First-principles data

1. ordered Sr0.25Ca0.75HfO3 [Pm]: r²SCAN (remark: signs depend on the cell's orientation) piezoelectric stress coefficient (e11) -0.21 C/m², piezoelectric stress coefficient (e12) 0.10 C/m², piezoelectric stress coefficient (e13) 0.06 C/m², piezoelectric stress coefficient (e15) 0.16 C/m², piezoelectric stress coefficient (e24) 0.08 C/m², piezoelectric stress coefficient (e26) -0.17 C/m²
2. WFeMn2O6 [P1]: r²SCAN+U and HSE06 (remark: signs depend on the cell's orientation) piezoelectric stress coefficient (e31) -0.70 C/m², piezoelectric stress coefficient (e32) -0.87 C/m², piezoelectric stress coefficient (e33) -1.29 C/m², piezoelectric stress coefficient (e34) -0.13 C/m², piezoelectric stress coefficient (e35) -0.15 C/m², piezoelectric stress coefficient (e36) 0.10 C/m²